First-principles data

When Pt(111) on LiTaO3(10−10) (lithium niobate type) is calculated with r²SCAN+rVV10, the spacing is 1.98 Å.
We ran r²SCAN+rVV10 on Ni(111) on Ti-terminated Ti2AlC(0001) (211 MAX type) and found that its spacing is 2.11 Å.
We ran r²SCAN+rVV10 on CuPd(110) on YF3(111) (β-YF3 structure) and found that its spacing is 1.96 Å.
We ran r²SCAN+rVV10 on Fe(110) on AlF3(01−12) (rhombohedral trifluoride structure) and found that its spacing is 1.82 Å.
When Ta(110) on O-terminated PdCoO2(0001) (delafossite type) is calculated with r²SCAN+rVV10, the spacing is 1.53 Å.
We ran r²SCAN+rVV10 on Pt(001) on WO2(111) (tugarinovite type) and found that its spacing is 1.92 Å.
We ran r²SCAN+rVV10 on Ta(110) on SrHfO3(001) (orthorhombic perovskite type) and found that its spacing is 1.75 Å.
When Mo(110) on ZnTiO3(0001) (ilmenite type) is calculated with r²SCAN+rVV10, the spacing is 2.00 Å.
When Ta(110) on CoO-ended PtCoO2(01−11) (delafossite structure) is calculated with r²SCAN+rVV10, the spacing is 1.23 Å.
We ran r²SCAN+rVV10 on Pb(111) on NaTaO3(010) (orthorhombic perovskite structure) and found that its spacing is 2.48 Å.
We ran r²SCAN+rVV10 on CuAu(101) on CaF2(110) (fluorite structure) and found that its spacing is 2.27 Å.
When Bi(0001) on BeAl2O4(101) (olivine structure) is calculated with r²SCAN+rVV10, the spacing is 2.01 Å.
When Cu(111) on CaTiO3(100) (orthorhombic perovskite type) is calculated with r²SCAN+rVV10, the spacing is 1.87 Å.
When RuAl(110) on MoN(0001) (δ-MoN type) is calculated with r²SCAN+rVV10, the spacing is 1.38 Å.
We ran r²SCAN+rVV10 on Sb(0001) on CaZrO3(001) (orthorhombic perovskite type) and found that its spacing is 2.75 Å.
When Ti(0001) on TiC(001) (rock salt type) is calculated with r²SCAN+rVV10, the spacing is 1.54 Å.